According to HISS, the arsenic vacancy (V_As) close to the interface of indium-terminated InAs(001) with Al2O3 (2.0 Å into the InAs from interface 1, its upper cation-terminated (001) face against Al2O3) (remark: one site in one model; shallow levels aren't counted; a nearby site is lower; a lower state of another sort isn't counted; includes a wider rearrangement of the stack; the defect moves or rebonds away from this site) has a q(E_F = E_VBM), InAs of 3 e and a lowest-energy charge state with the Fermi level at the InAs CBM of 1 e.
According to TASK, an In vacancy in the interface region of HfO2 on In-terminated InAs(001) (6.7 Å into the InAs from interface 2, the lower cation-terminated (001) face of InAs against HfO2, at a site bonded to 4 As) (remark: one site in one model; shallow levels aren't counted; the defect moves or rebonds away from this site) has a q(E_F = E_VBM), InAs of 1 e and a lowest-energy charge state with the Fermi level at the InAs CBM of -3 e.